Simulation summary

A Zn atom (bonded to 3 O; 2.37 Å from the defect) at an O vacancy (charge 0; the missing O was bonded to 1 Ga and 2 Zn; nearest metals Ga at 1.4 Å, Zn at 1.6 Å, Zn at 2.4 Å, Zn at 3.2 Å and In at 3.5 Å) in low-density a-InGaZnO4 model with ρ = 5.24 g·cm⁻³ was studied in r2SCAN meta-GGA (remark: not checked against measurements; a learned potential made the glass; with the core hole its sign may differ), where its initial-state zinc 1s core-electron binding energy minus its mean value in the film without defects equals 0.77 eV and its defect-induced initial-state shift in the Zn 1s binding energy of the same atom equals 0.12 eV.